crystal & space group & case & functional & remark & a-axis κ$_{ph}$ within one 100 nm crystallite [W m⁻¹ K⁻¹] & b-axis lattice thermal conductivity of a single 100 nm grain [W m⁻¹ K⁻¹] & intragranular κ$_{lat}$ along the c axis (grain size 100 nm) [W m⁻¹ K⁻¹] \\
\hline
monoclinic LaBS$_3$ & P2$_1$/m & at 300 kelvin & r2SCAN & - & 0.79 & 1.3 & 0.56 \\
La3MgAlSe7 & P63 & at 300 K & r2SCAN+rVV10 & - & 0.85 & 0.85 & 1.5 \\
monoclinic CuMnO$_2$ & C2/m & at 600 kelvin & r2SCAN+U & - & 3.0 & 8.2 & 8.3 \\
monoclinic InGa$_2$N$_3$ & Cc & at 300 kelvin & r2SCAN & - & 22 & 19 & 23 \\
rhombohedral NiPdO$_3$ & R-3 & at 600 kelvin & r2SCAN+U & - & 8.0 & 8.0 & 5.9 \\
rhombohedral Ca$_4$NiO$_6$ & R-3c & at 600 kelvin & r2SCAN+U & - & 2.4 & 2.4 & 3.1 \\
InGa2F9 & P321 & at 600 K & r2SCAN & - & 1.6 & 1.6 & 2.7 \\
BaYInO4 & P21/c & at 300 K & r2SCAN & - & 2.3 & 2.2 & 2.4 \\
rhombohedral Zn$_2$P$_2$S$_6$ & R-3 & at 300 kelvin & r2SCAN+rVV10 & - & 1.3 & 1.3 & 0.57 \\
Zr2Te & Pnma & at 600 K & r2SCAN & metallic, and in good metals electrons carry most of the heat; the lattice part leaves out scattering by electrons, so may be too high & 1.3 & 2.3 & 1.6 \\
TmBi2O4Br & P4/mmm & at 600 K & r2SCAN & - & 3.5 & 3.5 & 0.59 \\
hexagonal Tb$_3$FeAlS$_7$ & P6$_3$ & at 300 kelvin & r2SCAN & - & 0.54 & 0.54 & 0.74 \\
ζ-V$_2$O$_5$ & - & at 600 kelvin & r2SCAN & - & 1.4 & 3.9 & 1.7 \\
Li3As & P63/mmc & at 300 K & r2SCAN & - & 2.8 & 2.8 & 2.6 \\
triclinic Li$_2$CoW$_2$O$_8$ & P-1 & at 300 kelvin & r2SCAN+U & - & 4.0 & 3.5 & 3.4 \\
trigonal CaSnTeO$_6$ & P312 & at 600 kelvin & r2SCAN & - & 4.6 & 4.6 & 2.0 \\
ZnCoP2O7 & P21/c & at 300 K & r2SCAN+U & - & 2.6 & 2.3 & 2.5 \\
orthorhombic Sc$_2$S$_3$ & Pnma & at 300 kelvin & r2SCAN & - & 2.2 & 1.7 & 1.8 \\
orthorhombic Mg$_6$Sn$_2$Si & Immm & at 300 kelvin & r2SCAN & - & 3.4 & 3.0 & 2.6 \\
monoclinic Fe$_3$B$_7$O$_{14}$ & Cc & at 600 kelvin & r2SCAN+U & - & 4.2 & 4.2 & 4.1 \\
orthorhombic perovskite ScCrO$_3$ & - & at 300 kelvin & r2SCAN+U & - & 4.8 & 4.2 & 4.3 \\
In2Se3 & Imm2 & at 600 K & r2SCAN+rVV10 & - & 1.5 & 0.67 & 0.62 \\
6H-perovskite Ba$_3$ZnRu$_2$O$_9$ & - & at 600 kelvin & r2SCAN & - & 1.5 & 1.5 & 1.6 \\
Ca4AsNTe & Cmcm & at 300 K & r2SCAN+rVV10 & - & 1.6 & 0.74 & 1.8 \\
BaCaSc2F10 & I4/mmm & at 300 K & r2SCAN & - & 1.9 & 1.9 & 1.6 \\
orthorhombic ZnFeRhO$_4$ & Imma & at 600 kelvin & r2SCAN+U & - & 6.5 & 7.8 & 5.4 \\
tetragonal MgGa$_2$SnN$_4$ & I-42m & at 300 kelvin & r2SCAN & - & 21 & 21 & 19 \\
monoclinic VO$_2$ & C2/m & at 300 kelvin & r2SCAN+U & - & 8.2 & 15 & 15 \\
monoclinic KBPO$_4$F & Cc & at 300 kelvin & r2SCAN & - & 3.7 & 3.5 & 0.76 \\
trigonal Sr$_2$Zn$_2$O$_2$TeSe & P3m1 & at 300 kelvin & r2SCAN & - & 3.7 & 3.7 & 1.4 \\
tetragonal ZnIrTaO$_6$ & P4$_2$nm & at 300 kelvin & r2SCAN & - & 3.9 & 3.9 & 3.3 \\
hexagonal Lu$_3$(SeO$_3$)$_4$F & P6$_3$ & at 300 kelvin & r2SCAN & - & 0.76 & 0.76 & 1.5 \\